- polar orthorhombic (Pca21) ZrO2 with Al on 6.25% of the cation sites and compensating vacancies on 1.56% of the O sites, (001) film at 0% biaxial strain, one quasi-random Zr30Al2O63 cell, single domain, axis 1 the long one and 3 along the polarization as counted from fluorite: r²SCAN (remark: not checked against measurements) elastic constant C11 298 GPa, elastic constant C22 378 GPa, elastic constant C33 391 GPa, elastic constant C23 132 GPa, elastic constant C13 93 GPa, elastic constant C12 119 GPa
- AlN (wurtzite), Ca content 16.7% and Ti content 16.7% of cation sites, (0001) film, εxx = εyy = +2%, single SQS cell (Al₃₂Ca₈Ti₈N₄₈), single ferroelectric domain: r²SCAN (remark: not checked against measurements) elastic constant C11 266 GPa, elastic constant C12 114 GPa, elastic constant C13 106 GPa, elastic constant C33 206 GPa, elastic constant C44 95 GPa